At the mBJ level, ordered Na₀.₅Li₀.₅BiO₃ (space group R32) (remark: doubtful) shows a hole mass (harmonic mean over directions) of 3.667 m_e.

According to GGA-PBEsol, ordered In₀.₂₅Ga₀.₇₅S (space group Pm) has a hole mass (harmonic mean over directions) of 0.617 m_e, a shear modulus (Hill average) of 24.73 GPa, a Young's modulus (Hill average) of 59.21 GPa, a highest zone-centre vibration of the computed cell of 373.1 cm⁻¹, an energy of mixing from InS and GaS in the Pnnm structure of 9.744 meV/atom and a Poisson's ratio (Hill average) of 0.197.

According to GGA-PBE, YInSi₂O₇ (space group C2) has a hole mass (harmonic mean over directions) of 2.598 m_e and an energy of mixing from In2Si2O7 and Y2Si2O7 in the C2/m structure of 5.279 meV/atom.

At the LDA level, Mo₃SeS₅ (space group Cm) shows a hole mass (harmonic mean over directions) of 0.679 m_e.

At the LDA level, CdI2-type magnesium iodide (space group P3̄m1) shows a hole mass (harmonic mean over directions) of 0.648 m_e.

At the GGA-PBEsol level, ordered Si₀.₅Ge₁.₅N₂O (space group P1) (remark: doubtful) shows a hole mass (harmonic mean over directions) of 2.432 m_e.

According to GLLB-SC, a free-standing 2D crystal of tin zinc sulfide (SnZnS₂) (space group R3m) (1L) has a hole mass (harmonic mean over directions) of 2.111 m_e.

According to r2SCAN+D3(BJ), a free-standing 2D crystal of Sn₂PtSSe₅ (space group Cm) (1L) (remark: doubtful) has a hole mass (harmonic mean over directions) of 0.695 m_e.

According to r2SCAN+rVV10, Sn₂GeZnO₄ (space group Pm) has a hole mass (harmonic mean over directions) of 0.547 m_e.

At the PBE+D3 level, PbF₄ (lead tetrafluoride) (space group I4/mmm) (remark: doubtful) shows a hole mass (harmonic mean over directions) of 3.550 m_e.

According to GGA-PBEsol, YLuSe₂F₂ (space group R3̄m) has a hole mass (harmonic mean over directions) of 0.407 m_e.

At the GGA-PBEsol level, yttrium scandium tantalum oxide (YScTa₂O₈) (space group P2) (remark: doubtful) shows a hole mass (harmonic mean over directions) of 2.872 m_e.

At the r²SCAN level, ZrSn₃Si₄S₂O₁₄ (space group Pm) shows a hole mass (harmonic mean over directions) of 1.270 m_e and an energy of mixing from Zr2Si2SO7 and Sn2Si2SO7 in the Cm structure of -13.44 meV/atom.

According to GGA-PBEsol, ordered Hf₀.₂₅Ti₀.₂₅Zr₀.₅O₂ (space group P1̄) has a hole mass (harmonic mean over directions) of 2.178 m_e and a highest zone-centre vibration of the computed cell of 784.7 cm⁻¹.

According to GGA-PBE, Mg₃Cd₃S₃TeSe₂ (space group P31m) has a hole mass (harmonic mean over directions) of 0.469 m_e, a shear modulus (Hill average) of 15.58 GPa, a Young's modulus (Hill average) of 42.10 GPa, a highest zone-centre vibration of the computed cell of 324.7 cm⁻¹ and an energy of mixing from MgCdSTe and MgCdSSe in the P3m1 structure of -1.492 meV/atom.

At the r2SCAN+D3(BJ) level, ZrCl4 (space group P2/c) (remark: doubtful) shows a hole mass (harmonic mean over directions) of 1.811 m_e.